Computed values

HSE06 ΔSCF on r²SCAN+rVV10 geometries run on hydroxylated (0001) surface of wurtzite ZnO with 5.6 bridging OH groups per nm², surface Zn atom (bonded to 3 O, and to O of the adsorbate; 1.4 Å below the adsorbate-free surface's top heavy atom; one of 2 alike) beside intact adsorbed Mo(CO)6, surface coverage 0.92 nm⁻² (remark: its lab check passed, but had no case like this; the slab has an unscreened polarization field; the slab's own field lowers the top's lines by roughly 0.2 eV against the substrate's; its calibration, in a metal, may not carry over; a bond of the surface opens) finished: Zn 2p3/2 BE (vs. E_vac of the adsorbate-free surface, one-point calibration to experiment) = 1024.29 eV